With r²SCAN-D4/SMD//B3LYP-D4, we obtain for HF attack on Ge(OH)3-F with Ge–F cleavage in water (3 additional explicit H₂O, etchant at 1 mol L⁻¹, alternative pathway (associative) rather than the lowest found) (remark: this method missed its lab check) an overall free-energy barrier ΔG‡ (25 °C, largest climb from the reactants or any earlier minimum) of 38.6 kJ mol⁻¹. With RPBE//r²SCAN+rVV10, we obtain for the reaction O-AlEt2* + H2O → O-AlEt(OH)* + C2H6 (co-reactant's ligand exchange; following O-H* + AlEt3 → O-AlEt2* + C2H6; the grafted Al is bonded to one O and one OH of the surface) on hydroxylated hexagonal La2O3(0001), with 10.0 OH per nm² (1.20 nm² cell) (remark: r2SCAN+rVV10 missed its lab check on barriers; a higher saddle may lie on the way; the barrier may be largely the molecule's release from another site; the saddle covers only a later part of the step) a forward reaction barrier from the adsorbed state of 1.39 eV and an E_TS relative to separated reactants of 1.17 eV. With r2SCAN meta-GGA, we obtain for an interstitial N2 molecule in amorphous Ga-Zn oxide (Ga:Zn = 1:5) (charge 0, as an N2 molecule, with N bonded to no metal, and N bonded to Zn at 2.44 Å) (remark: a learned potential made the glass) an internuclear separation of the bonded N–N pair of 1.099 Å, a maximum harmonic wavenumber ν̃_max of the defect atoms, host held fixed of 2330 cm-1 and an average partial charge of that nitrogen from Bader analysis of -0.06 e. Calculations on acetylacetone (enol) adsorbed on GaN(10-10), with one NH2 on each top Ga and one H on each top N (coverage 1.01 per nm², intact) with rev-vdW-DF2//r²SCAN+rVV10 (remark: not checked against measurements; at best metastable, as a reacted form is lower in r2SCAN+rVV10) yield an E_ad (negative values indicate attraction to the surface) of -0.47 eV. With LAK on r²SCAN geometries, we obtain for a Ga atom (bonded to 5 O; 3.32 Å from the defect) at an O vacancy (charge +2; the missing O was bonded to 3 Ga; nearest metals Ga at 1.6 Å, Ga at 2.1 Å, Ga at 2.2 Å, Ga at 3.1 Å and Ga at 3.3 Å) in amorphous form of Ga2O3 (remark: such values missed their lab check; a learned potential made the glass; includes a lasting rearrangement of the glass) a NQCC C_Q for Ga-71 of 26.8 MHz. With r2SCAN meta-GGA, we obtain for InGaZnO4 in the R3m structure with 11.1% Ce occupancy of the In positions (dopant density 1.4×10²¹ cm⁻³) (ordered uncharged dopants in a crystal with separate gallium and zinc layers, r2SCAN-optimized lattice of the undoped material, spin-orbit effects ignored) (remark: not checked against measurements; dopant states pin the Fermi level, so the carrier count is an estimate) a fraction of the conduction band edge state on cerium of 0.4 % and a spin splitting at the bottom of the conduction band (E_minority − E_majority) of 0.002 eV. With r2SCAN meta-GGA, we obtain for an O atom (bonded to 2 Ga and 1 Zn; 2.02 Å from the defect) at an O vacancy (charge 0; the missing O was bonded to 1 In, 1 Ga and 1 Zn; nearest metals Ga at 1.5 Å, In at 1.8 Å, Zn at 2.5 Å, Ga at 3.3 Å and Ga at 3.5 Å) in amorphous InGaZnO_x (In/Ga/Zn molar ratio 1/4/1) (remark: not checked against measurements; a learned potential made the glass; with the core hole its sign may differ) an initial-state O 1s core-level shift (CLS) from the mean O binding energy in the defect-free film of 0.16 eV and a ΔE_B(O 1s, initial state) with respect to the same site in the defect-free cell of 0.27 eV. With r²SCAN+rVV10//rev-vdW-DF2, we obtain for the reaction Al(N(CH3)2)F* → AlF* + N(CH3)2* on Al/Ru-terminated RuAl(110) (remark: this method puts whole depositions too far uphill; the slab's lower magnetic state isn't used) a reaction energy E_rxn, non-interacting separate adsorbates of 0.26 eV. With HSE06 hybrid DFT, we obtain for a cadmium divacancy (VCd–VCd) in zinc blende CdTe in F-43m, cubic (lowest-energy structure taken separately for each charge) (remark: not checked against measurements) a P_min (q = -2, E_F at VBM), lowest principal value of the elastic dipole tensor P_ij (P > 0 for expansion) of -11.5 eV, an elastic dipole tensor, middle principal component, q = -2, E_F at VBM, positive if the defect expands the lattice of -7.7 eV and a maximum eigenvalue of the elastic dipole tensor P_ij for q = -2 and E_F = E_VBM (positive = expansive) of -6.5 eV. With RPBE-D3//r²SCAN+rVV10, we obtain for AlEt3 adsorbed on hydroxylated wurtzite ZnO(0001), with 5.6 bridging OH per nm² (coverage 0.92 per nm², reacted: split into AlC4H10 (on O) and C2H5 (on Zn), 1 Al-C bond opened) (remark: not checked against measurements; the slab has an unscreened polarization field; counts from the monomer, though the vapour can be largely dimers; other products may be lower) a reactive adsorption energy relative to the gas-phase molecule (negative = exothermic) of -3.55 eV. With ωB97M-V/SMD//B3LYP-D4 with no outer waters, we obtain for the aqueous conversion of [MoOCl2(OH)3]²⁻ (distorted octahedral, doublet) to [MoO2Cl2(OH)]²⁻ (trigonal bipyramidal, doublet) (liquid water as the balancing species) (remark: not checked against measurements) a standard Gibbs energy difference (products − reactants) at 25 °C of -9.1 kJ mol⁻¹. With r²SCAN with half a core hole, we obtain for an O atom (neighbours In at 2.09 Å (which has 6 O), In at 2.17 Å (6 O), In at 2.22 Å (6 O)) in indium gallium oxide (amorphous, 2 In per 1 Ga) (undefected host, quenched structure no. 8, broadening width 1 eV, energies corrected to reproduce the experimental peak in ZnO) (remark: not checked against measurements; a learned potential made the glass) a X-ray absorption cross-section σ at O K-edge peak 1 of 3 of 1.03 Mb, a maximum cross-section σ_max of O K-edge absorption peak 2 of 3 of 0.83 Mb and a photoabsorption cross-section σ at the 3rd of 3 O K-edge peaks of 0.82 Mb. Calculations on Ruddlesden-Popper-type Ca4Hf3O10 (biaxially strained (001) film, ε = 0%, space group P21/c) with DD-PBE0 on r²SCAN+rVV10 geometries (remark: not checked against measurements; the Ruddlesden-Popper cell can't hold tilts that may lower it) yield a calculated E_gap of 6.80 eV. Calculations on Al/Ag(111) (single adatom, 3% biaxial compression) with RPBE (remark: the same calculation in r2SCAN+rVV10 missed its lab check on metal adatoms) yield an E_ad, free-atom reference (negative for exothermic adsorption) of -1.991 eV. With LAK on r²SCAN geometries, we obtain for a Ga atom (with a share of the trapped electrons; neighbours O at 1.85, 1.90 and 1.92 Å; nearest metal Ga at 2.44 Å; 1.75 Å from the defect) at an O vacancy (charge 0; the missing O was bonded to 1 In and 2 Ga; nearest metals Ga at 1.6 Å, Ga at 1.8 Å, In at 2.5 Å, Ga at 3.0 Å and Zn at 3.2 Å) in amorphous In-Ga-Zn oxide (In:Ga:Zn = 1:3:2) (remark: such values missed their lab check; a learned potential made the glass; the sign means little, as η is near 1) a NQCC C_Q for Ga-71 of -21.0 MHz and a quadrupolar asymmetry parameter η_Q of 0.91. Calculations on substitutional Tc (TcC) in C in Fd-3m, cubic (total magnetic moment 1 μB for q = 0 and 0 μB for q = -1) with r2SCAN meta-GGA yield a mass-weighted displacement ΔQ between charge states 0 and -1 of 0.18 amu^½ Å and a maximum ionic displacement between the 0 and -1 charge states of 0.01 Å.